{"compound": "BaIn6Bi2 intermetallic", "space_group": "P4/mmm", "method": "r2SCAN+rVV10", "total DOS at the Fermi energy calculated with SOC [per eV per atom]": 0.50}
{"compound": "YPt2Ga2 intermetallic", "space_group": "I4/mmm", "method": "r2SCAN", "total DOS at the Fermi energy calculated with SOC [per eV per atom]": 0.51}
{"compound": "Pd5TeSe8", "space_group": "Cm", "method": "r2SCAN", "total DOS at the Fermi energy calculated with SOC [per eV per atom]": 0.48}
{"compound": "Ga3PtRhSc3Ge", "space_group": "P-6", "method": "r2SCAN", "total DOS at the Fermi energy calculated with SOC [per eV per atom]": 0.41}
{"compound": "SnGeSe2", "space_group": "R3m", "method": "r2SCAN+rVV10", "total DOS at the Fermi energy calculated with SOC [per eV per atom]": 0.012}
{"compound": "bismuth tin telluride BiSn2Te4", "space_group": "Fdd2", "method": "r2SCAN+rVV10", "total DOS at the Fermi energy calculated with SOC [per eV per atom]": 0.32}
{"compound": "Zr2FePt9 intermetallic", "space_group": "P4/mmm", "method": "r2SCAN", "total DOS at the Fermi energy calculated with SOC [per eV per atom]": 0.35, "E_coh with spin-orbit coupling [eV atom⁻¹]": 5.99}
{"compound": "HfZr2NiIr2Al3", "space_group": "Amm2", "method": "r2SCAN", "total DOS at the Fermi energy calculated with SOC [per eV per atom]": 0.43, "E_coh with spin-orbit coupling [eV atom⁻¹]": 5.94}
{"compound": "BaGaSbF", "space_group": "P4/nmm", "method": "r2SCAN+rVV10", "total DOS at the Fermi energy calculated with SOC [per eV per atom]": 0.17}
{"compound": "Ca4Au5Si3", "space_group": "Cm", "method": "r2SCAN", "total DOS at the Fermi energy calculated with SOC [per eV per atom]": 0.36}
{"compound": "barium copper osmium oxide BaCuOsO5", "space_group": "C2/c", "method": "r2SCAN", "total DOS at the Fermi energy calculated with SOC [per eV per atom]": 0.35}
{"compound": "Nb3MoTe8", "space_group": "Pm", "method": "r2SCAN+rVV10", "total DOS at the Fermi energy calculated with SOC [per eV per atom]": 0.21}
{"compound": "Ca2Pt3Ga5 intermetallic", "space_group": "Ibam", "method": "r2SCAN", "total DOS at the Fermi energy calculated with SOC [per eV per atom]": 0.31}
{"compound": "Sc4MgIr3 intermetallic", "space_group": "R-3m", "method": "r2SCAN", "total DOS at the Fermi energy calculated with SOC [per eV per atom]": 0.30, "E_coh with spin-orbit coupling [eV atom⁻¹]": 5.51}
{"compound": "calcium hafnium nitride CaHf4N5", "space_group": "R-3m", "method": "r2SCAN", "total DOS at the Fermi energy calculated with SOC [per eV per atom]": 0.26, "E_coh with spin-orbit coupling [eV atom⁻¹]": 6.87}
{"compound": "strontium lanthanum bismuth oxide Sr4La2Bi3O2", "space_group": "I4/mmm", "method": "r2SCAN+rVV10", "total DOS at the Fermi energy calculated with SOC [per eV per atom]": 0.39}
{"compound": "BaIn7Sn5 intermetallic", "space_group": "Imm2", "method": "r2SCAN", "total DOS at the Fermi energy calculated with SOC [per eV per atom]": 0.44}
{"compound": "tantalum cobalt phosphide TaCoP", "space_group": "P2_1/m", "method": "r2SCAN", "total DOS at the Fermi energy calculated with SOC [per eV per atom]": 0.62, "E_coh with spin-orbit coupling [eV atom⁻¹]": 5.93}
{"compound": "YMgPt2Ga2 intermetallic", "space_group": "P-3m1", "method": "r2SCAN", "total DOS at the Fermi energy calculated with SOC [per eV per atom]": 0.44}
{"compound": "Cr3Rh3Ir2 intermetallic", "space_group": "Immm", "method": "r2SCAN", "total DOS at the Fermi energy calculated with SOC [per eV per atom]": 0.79, "E_coh with spin-orbit coupling [eV atom⁻¹]": 5.04}
{"compound": "NpIr3B2", "space_group": "P6/mmm", "method": "r2SCAN", "total DOS at the Fermi energy calculated with SOC [per eV per atom]": 0.41}
{"compound": "hafnium zirconium silicide Hf2ZrSi2", "space_group": "P4/mbm", "method": "r2SCAN", "total DOS at the Fermi energy calculated with SOC [per eV per atom]": 0.69, "E_coh with spin-orbit coupling [eV atom⁻¹]": 6.24}
{"compound": "Li2PdAuCd4 intermetallic", "space_group": "P4/mmm", "method": "r2SCAN", "total DOS at the Fermi energy calculated with SOC [per eV per atom]": 0.28}
{"compound": "La6GeTe5", "space_group": "C2/m", "method": "r2SCAN+rVV10", "total DOS at the Fermi energy calculated with SOC [per eV per atom]": 0.52}